DFT results

Au5Cu2 (space group C2/c), (110) surface, 8.9 Å film by r²SCAN+SOC => workfunction 5.02 eV
Ba3Pd3Cu, (001) film, about 15 Å thick (on the ordered crystal's own axes) by DFT (PBEsol) => workfunction 2.57 eV
Ti6RuFe (space group #139), (100) surface plane, 4.2 Å slab by hybrid DFT (HSE06) => workfunction 4.07 eV
Y4ZnC2Bi (space group P-6m2), (11-20) surface, 9.1 Å film by DFT (PBEsol) => workfunction 3.00 eV
Ag2TeI6, Bi on the Te site in a sheet, 1 in every 4 substituted by DFT (PBEsol) => workfunction 5.72 eV
MnCo3 (space group #166), (0001) surface plane, 9.9 Å slab by DFT (r2SCAN) (remark: doubtful) => workfunction 5.08 eV
Ti4Ga5Sn (space group P4/m), (110) surface, 4.5 Å film by HSEsol => workfunction 3.72 eV
TaNiGa (space group I4mm), (110) surface, 12.1 Å film by DFT (r2SCAN) => workfunction 4.38 eV